hafnium oxide (HfO$_2$) in Pca2$_1$, Mg-vacancy pair (Mg$_{\mathrm{Hf}}$–v$_{\mathrm{O}}$), charge +1, spin 1/2, on the O site with 3 Hf at a mean 2.10 Å, about C1 symmetry, nucleus: O with 3 Hf at 2.09 to 2.12 Å, 2.62 Å from the atom with the most spin; PBEsol on HSE06 geometries (remark: this charge is never the stable one; the electron may be partly the host's own); isotropic hyperfine parameter a for ¹⁷O -3.72 MHz; electron–nuclear dipolar coupling constant T for ¹⁷O (A∥ = A$_{iso}$ + 2T) -8.03 MHz; ¹⁷O C$_Q$ 1.08 MHz; site spin magnetisation (Voronoi-cell integration) 0.049 electrons
alpha-Al2O3 in R-3c, C on Al's site next to La on Al's site, charge -2, spin 1/2, about C1 symmetry, nucleus: O with 3 Al at 1.77 to 1.83 Å, 2.43 Å from the atom with the most spin; PBEsol on HSE06 geometries; isotropic hyperfine parameter a for ¹⁷O -50.7 MHz; electron–nuclear dipolar coupling constant T for ¹⁷O (A∥ = A$_{iso}$ + 2T) -10.8 MHz; ¹⁷O C$_Q$ 3.11 MHz; site spin magnetisation (Voronoi-cell integration) 0.070 electrons